Calculated properties

Crystal; Space group; Case; Theory; Remark; Volume per atom [A^3/atom]
Zn8Cd3; C2/m, #12; -; r²SCAN; doubtful: it relaxed to a cell whose proportions differ from the given one's by over 8%; 16.9
NbVCN; C2/m, #12; P = 3 GPa; PET-MAD-S 1.6 (machine-learned potential); -; 10.0
NbZr2Ru4Ge2Si2; Immm; -; r²SCAN; -; 15.7
Na2Se5; C2/m, #12; -; B1WC; -; 24.2
ordered V2Al0.5Ga0.5; Cmmm, #65; -; LDA; -; 13.3
Bi4As2Se3; P-3m1, #164; +1.5% axial strain in the [1-100] direction; r²SCAN+D3(BJ); -; 28.1
GaRu2Sc3; P4/mmm, #123; ε_biax = +2% in the (001) plane; TM; -; 17.3
GaSr2SiP; P21/m, #11; -; SOGGA11; -; 30.1